Computed values

[CCSD(T)//ωB97X-D3(BJ)] dissociative attachment process e + RhOI2 → O + RhI2⁻ in the gas phase (remark: not checked against measurements; some of this molecule's thresholds have a large triples correction): thermochemical threshold energy at 0 K = 0.33 eV
[r²SCAN] atomically smooth, adsorbate-free OsAl(110) with the CsCl structure, slab supercell with a 102 Å² surface area per side (remark: not checked against measurements; the bare face reconstructs in this cell): fraction of reflected electrons that keep their in-plane wavevector = 0.81, fraction of electrons reflected into another band = 0.35
[ωB97M-V//ωB97X-D3(BJ)] bimolecular gas-phase exchange RhCl(CO)2 + Si2H6 → RhH(CO)2 + SiH3SiH2Cl: Eckart tunneling factor at the highest transition state (100 °C) = 1, Eckart tunneling factor at the highest transition state (200 °C) = 1, Eckart tunneling factor at the highest transition state (300 °C) = 1, Eckart tunneling factor at the highest transition state (400 °C) = 1
[HSE06 on r²SCAN geometries] amorphous In-Ga-Zn oxide (In:Ga:Zn = 2:2:1), O atom (bonded to 2 Ga and 1 Zn at 1.80 to 1.99 Å), defect-free, quenched sample 4 (remark: such values missed their lab check; a learned potential made the glass): quadrupole coupling C_Q of ¹⁷O = 5.01 MHz